| Crystal | Symmetry | Functional | Remark | Energy of mixing ΔE_mix (reference states: Sc₂TiZnN and Sc₂TiMgN, both in space group P4/mmm) [meV per atom] |
|---|---|---|---|---|
| tetragonal ZnMgTi₂Sc₄N₂ | I4/mmm | LDA | doubtful: the cell and its end members may not have kept one structure | 11.90 |